DFT results

[HSE] monoclinic InVO4 [C2/m], Nb substituting for In (site 2 of 2), 1 in 4: calculated largest energy gap near the Fermi level = 1.996 eV, calculated E_gap (HOMO-LUMO) = 1.509 eV, net spin magnetic moment per cell = 2 Bohr magnetons, maximum site-projected spin moment = 0.707 Bohr magnetons
[HSE] Pb3O4 [Pbam], Be substituting for O (3-fold site), 1 in 16: calculated largest energy gap near the Fermi level = 0.577 eV, calculated E_gap (HOMO-LUMO) = 0.577 eV [experiment: Pb3O4 (P42/mbc): band gap = 2.1 eV (n-type)]
[HISS] Ge6SSeTe4 [P1]: calculated largest energy gap near the Fermi level = 0.786 eV, calculated E_gap (HOMO-LUMO) = 0.786 eV
[r2SCAN+rVV10] 3R-CuO2Y, copper-site hafnium (Hf_Cu), 1 out of 7 (remark: doubtful): calculated largest energy gap near the Fermi level = 0.532 eV [experiment: undoped CuO2Y (phase not stated): optical gap = 3.5 eV]
[BEEF-vdW] Ba3CoO9Ta2 [No. 164], tantalum-site tin (Sn_Ta), 1 out of 4 (remark: doubtful): calculated largest energy gap near the Fermi level = 0.922 eV
[GGA-PBEsol] SrInGeH [P3m1], Bi substituting for Ge, 1 in 9: calculated largest energy gap near the Fermi level = 0.452 eV, calculated E_gap (HOMO-LUMO) = 0.000 eV
[r²SCAN] Pb3Se2Sn3Te4 [No. 2]: calculated largest energy gap near the Fermi level = 0.344 eV, calculated E_gap (HOMO-LUMO) = 0.344 eV
[HSE] AlAsGa2Se3 [No. 8]: calculated largest energy gap near the Fermi level = 1.231 eV, calculated E_gap (HOMO-LUMO) = 1.231 eV